| Formula | Space group | System | Method | Result |
|---|---|---|---|---|
| trigonal Zr8N9 | P-31m, No. 162 | - | r²SCAN | net magnetic moment μ 0.00 Bohr magnetons per atom |
| orthorhombic NbTlO2Cl2 | Amm2, No. 38 | - | HSE06 | computed energy gap 3.33 eV |
| orthorhombic sodium cuprate(III) | Cmcm, No. 63 | temperature: 300 | Boltzmann equation in PET-MAD, on a structure that the potential relaxed and DFT didn't | MLIP-BTE fraction of phonon thermal conductivity arising from intermode tunneling at 300 K 4.34 %; four-phonon scattering fraction for heat-carrying phonons at 300 K (BTE, MLIP) 14.5 %; phonon mean-free-path at a normalised accumulated thermal conductivity of 0.5 at 300 K (Peierls–Boltzmann equation, ML interatomic potential) 10.2 nm; κ_lat (a axis, 300 K, MLIP-BTE) 4.05 W/(m·K); bb component of the lattice thermal conductivity tensor at 300 K (BTE with MLIP force constants) 4.55 W/(m·K); lattice thermal conductivity κ_L in the c direction at 300 K from the phonon BTE with a machine learning interatomic potential 18.44 W/(m·K) |
| Mg5Ni8O13 | P3 | - | r2SCAN+U | average volume per atom 9.2 Å³ per atom |
| rhombohedral Nb3ScO6 | R-3c, No. 167 | - | r2SCANh | net magnetic moment μ 0.00 Bohr magnetons per atom |
| NaLa2BiTeSe | P-3m1 | - | rev-vdW-DF2 | average volume per atom 32.8 Å³ per atom |
| tetragonal SnHgCaSr | P4/nmm, No. 129 | (101) facet | r²SCAN | ionisation energy 2.97 eV |
| Ta2Fe3Co | P63/mmc | - | r²SCAN | ρ 12.20 g/cc; signed distance to the hull of all other phases (positive above) 44 meV/atom; crystal binding energy relative to isolated atoms 5.87 eV atom⁻¹; DOS at the Fermi level 1.00 per eV per atom |
| rhombohedral Al5ZnSi | R3m, No. 160 | - | G0W0@r2SCAN | τ_e at 2 eV (G₀W₀) 13.4 fs; G0W0 electron inelastic mean free path at 2 eV 18.7 nm; G0W0 electron inelastic mean free path at 5 eV 3.9 nm; G0W0 hole lifetime at 2 eV 12.6 fs; G0W0 hole inelastic mean free path at 2 eV 15.4 nm |
| BeCl2 | Cmce | - | HSE06+D3 | computed energy gap 6.83 eV |
| rock salt lead telluride | Fm-3m, No. 225 | temperature: 600, bands: hse06, carriers: holes, doping: 19 | strained cells' stresses (r2SCAN+rVV10) | longitudinal elastic stiffness given to AMSET 81 GPa |
| Zn3Ti4Mo3O20 | P2/c | - | HSE06, on the structure from r2SCANh, of the electrons alone, at long wavelengths | HSE06 refractive index 2.301; birefringence at the HSE06 level 0.189 |
| Sr2NbO4 | I4/mmm | - | r2SCAN+rVV10 | maximum local magnetic moment 0.31 μB; μ_0M 0.00 T; magnitude of the spin polarization at the Fermi level 0.00 %; FM stabilisation energy against the most favourable competing order -8 meV per magnetic atom |
| tetragonal AlInAg2Te4 | I-4, No. 82 | (102) facet | r²SCAN | surface formation energy 0.34 J/m² |
| kesterite SnBeCu2Se4 | - | temperature: 300 | r²SCAN | maximum directional lattice thermal conductivity at 300 K from the Boltzmann transport equation with r2SCAN 6.46 W/(m·K); r2SCAN-BTE orientationally averaged lattice thermal conductivity at 300 K in the isotopically pure limit 6.52 W/(m·K); relative weight of four-phonon processes in the scattering of heat-conducting phonons at 300 K (r2SCAN Boltzmann transport) 13.7 %; Λ at κ_cum/κ_L = 0.5 (r2SCAN phonon BTE, 300 K) 110.2 nm; r2SCAN phonon thermal conductivity in the a direction at 300 K from Boltzmann transport theory 6.46 W/(m·K); b-axis lattice thermal conductivity at 300 K from the Boltzmann transport equation with r2SCAN 6.46 W/(m·K) |
| tetragonal ThSrAsP | I41md, No. 109 | - | r2SCAN+rVV10 | formation enthalpy -1.58 eV atom⁻¹ |
| rhombohedral gallium(II) sulfide | R-3m, No. 166 | - | r²SCAN | modulus of rigidity (G) 17 GPa; Young's modulus E 42 GPa |
| CsRb2Hf3Ge3TaO16 | Cmc21 | (111) surface | r²SCAN | surface formation energy 0.77 J/m² |
| VSe | P63/mmc | (11-20) surface | r²SCAN | surface formation energy 1.11 J/m² |
| α-cesium monoantimonide | - | (102) facet | r²SCAN | surface formation energy 0.17 J/m² |
| tetragonal ZnPt4Sc3 | P4/mmm, No. 123 | - | r2SCAN, from the Fermi surface | mean intraband plasma frequency 5.60 eV |
| orthorhombic Ga9ZnV4 | Cmmm, No. 65 | - | r²SCAN | maximum local magnetic moment 1.77 μB; μ_0M 0.00 T; magnitude of the spin polarization at the Fermi level 0.00 %; FM stabilisation energy against the most favourable competing order -105 meV per magnetic atom |
| cubic BiSb3O6 | P213, No. 198 | - | HSE06 | net magnetic moment μ 0.00 Bohr magnetons per atom |
| tetragonal SrBaB4C4 | I422, No. 97 | carriers: electrons | PBEsol, with the gap widened to HSE06's | electronic part of the relative permittivity after widening the bandgap to that of HSE06 11.9; total (electronic + ionic) dielectric constant with the gap shifted to that of HSE06 20.7 |
| tetragonal CdBiBa2O6 | I4/m, No. 87 | start: PBEsol | G0W0@PBEsol | G0W0 quasiparticle weight at the Fermi level (PBEsol starting point) 0.52; Fermi-level band narrowing in one-shot GW starting from PBEsol 0.00 %; G0W0 occupied bandwidth (PBEsol starting point) 7.07 eV |
| cubic NpK6B48 | Pm-3m, No. 221 | - | r²SCAN | average volume per atom 10.7 Å³ per atom |
| monoclinic TlAsO3 | P21/c, No. 14 | - | r²SCAN | bulk modulus K 24 GPa |
| monoclinic Ti5Li2N7 | C2/m, No. 12 | - | r²SCAN | average volume per atom 9.3 Å³ per atom |
| tetragonal Al3Cu | P4/mmm, No. 123 | - | r²SCAN | logarithmic average phonon frequency ω_log in r2SCAN 23.4 meV; λ_ep⟨(ħω)²⟩ with the r²SCAN functional 262 meV² |
| rhombohedral mercury titanate | R-3, No. 148 | - | HSE06 | computed energy gap 3.01 eV |
| rhombohedral CoLiK2H6 | R-3m, No. 166 | - | r2SCAN+rVV10 | formation enthalpy -0.36 eV atom⁻¹ |
| fluorite-type scandium dihydride | Fm-3m, No. 225 | - | r²SCAN | line resistivity at 8 nm linewidth and 300 K (square cross-section, r2SCAN) 24.0 μΩ·cm |